Calculations on antipolar o-HfO2 (Pbca) with Ce substituted at 3.12% of the cation sites (fully relaxed Hf31CeO64 supercell, one special quasi-random structure) with DFT-PBEsol (remark: not checked against measurements) yield a calculated band gap (counting any defect levels) of 2.26 eV.
Calculations on w-AlN:In with In at 16.7% of cation sites ((0001) thin film, +1% epitaxial strain, one Al40In8N48 SQS supercell, lowest unconstrained path found for ferroelectric switching of 48 f.u.) with HSE06 on r2SCAN+rVV10 geometries yield a calculated band gap (at the transition state) of 3.81 eV.
Calculations on rutile TiO2 with 1 La for Ti and 1 Ta for Ti in 16 formula units (lowest arrangement found, stress-free, space group P1) with r2SCAN+rVV10 (remark: not checked against measurements; the rutile cell is partly reconstructed; the rutile cell can't hold a distortion that may lower it) yield a calculated band gap of 2.35 eV.
With DFT-HSE06, we obtain for polar orthorhombic (Pca21) HfO2 with Ce on 9.38% of the cation sites (stress-free, one quasi-random Hf29Ce3O64 cell) (remark: not checked against measurements) a calculated band gap (counting any defect levels) of 4.07 eV.
Calculations on wurtzite GaN with Zn on 8.33% of the cation sites and Nb on 4.17% of the cation sites (stress-free, one quasi-random Ga42Zn4Nb2N48 cell, uniform polarization reversal through the layered hexagonal structure) with HSE06 on r2SCAN+rVV10 geometries yield a calculated band gap (at the transition state) of 2.62 eV.
Calculations on Ga-La co-doped wurtzite AlN with 4.17% Ga and 4.17% La on the cation sites (fully relaxed Al44Ga2La2N48 supercell, one special quasi-random structure) with DFT (LDA) (remark: the same calculation in HSE06 missed its lab check) yield a calculated band gap (counting any defect levels) of 3.31 eV.
Calculations on Li-Al co-doped wurtzite ZnO with 8.33% Li and 8.33% Al on the cation sites (fully relaxed Zn40Li4Al4O48 supercell, one special quasi-random structure) with DFT-HSE06 (remark: this method missed its lab check) yield a calculated band gap (counting any defect levels) of 2.56 eV.
Calculations on w-AlN:Sc with Sc at 25% of cation sites ((0001) thin film, -2% epitaxial strain, one Al36Sc12N48 SQS supercell, lowest unconstrained path found for ferroelectric switching of 48 f.u.) with HSE06 on r2SCAN+rVV10 geometries yield a calculated band gap (at the transition state) of 4.74 eV.
Calculations on planar-constrained hexagonal h-AlN with 8.33% of the cations replaced by Gd (lattice-matched in plane to wurtzite (0001), biaxially strained by 0%, one SQS supercell (Al44Gd4N48)) with DFT-PBEsol (remark: the same calculation in HSE06 missed its lab check; 4f levels left out) yield a calculated band gap (counting any defect levels) of 2.42 eV.
With DFT-PBEsol, we obtain for nonpolar orthorhombic Pbcn HfO2 co-doped with 12.5% Nb on the cation sublattice and 6.25% N on the anion sublattice (fully relaxed Hf28Nb4O60N4 supercell, one special quasi-random structure) (remark: not checked against measurements) a calculated band gap (counting any defect levels) of 3.12 eV.
Calculations on layered hexagonal (held flat) Al0.83Sc0.17N with Gd on 8.33% of the cation sites (stress-free, one quasi-random Al36Sc8Gd4N48 cell) with HSE06 on r2SCAN+rVV10 geometries (remark: this method missed its lab check; 4f levels left out) yield a calculated band gap (counting any defect levels) of 2.81 eV.
Calculations on Y/Ta co-substituted Pca2₁ ZrO2 (Y on 3.12% of cation sites, Ta on 3.12% of cation sites) (all stresses relaxed to zero, one SQS model Zr30YTaO64, homogeneous (not domain-wall) switching with polar and spacer layers swapped) with HSE06 on r2SCAN+rVV10 geometries (remark: the band's highest image may be no saddle; another path to the same state is lower) yield a calculated band gap (at the transition state) of 5.87 eV.